First-principles data

nickel palladium platinum oxide Ni3PdPt2O9 (P3c1); r2SCAN+U; bulk modulus 217 GPa
ordered Hg0.25Cd0.75Se (Pmn2_1); r2SCAN+rVV10; bulk modulus 54 GPa
iron nickel boride FeNiB2 (I4_1md); r2SCAN; bulk modulus 244 GPa
barium iridium nitride Ba3IrN3 (P6_3/m); r2SCAN; bulk modulus 57 GPa
actinium tin oxide Ac2SnO (P4/nmm); r2SCAN+rVV10; bulk modulus 64 GPa
lithium tungsten oxide LiW2O6 (P4_2/mnm); r2SCAN; bulk modulus 130 GPa
La2Rh5PtB4 (Pmmm); r2SCAN; bulk modulus 212 GPa
copper nickel oxide CuNi3O4 (Cmmm); r2SCAN+U; bulk modulus 198 GPa
PtGeTe (P213); r2SCAN+rVV10; bulk modulus 127 GPa
O1-NiO2 (P-3m1); r2SCAN+U; bulk modulus 64 GPa
CsTlBa2V2O8 (P2_1); r2SCAN; bulk modulus 51 GPa
Fe-Co-Al compound Fe2Co3Al (P-3m1); r2SCAN; bulk modulus 207 GPa
cesium magnesium telluride Cs2Mg8Te9 (Pm-3m); r2SCAN+rVV10; bulk modulus 17 GPa
Cs2Sr2SbAsO6 (P21); r2SCAN; bulk modulus 33 GPa
scandium hafnium titanium nitride Sc5HfTi2N8 (C2/m); r2SCAN; bulk modulus 240 GPa
potassium lead thorium fluoride K3Pb5ThF17 (Pm); r2SCAN; bulk modulus 47 GPa